With r2SCAN shifted to the HSE06 gap with spin–orbit coupling, we obtain for BaTe in P6₃/mmc a calculated blueshift of the absorption onset from the bandgap of 0.37 eV, an energy at which direct absorption first reaches 10 per micrometre of 2.90 eV, a direct absorption coefficient at 589 nm of 0.00 per μm and a theoretical maximum power conversion efficiency of a 0.5 μm thick solar cell from direct absorption of 10.9 %.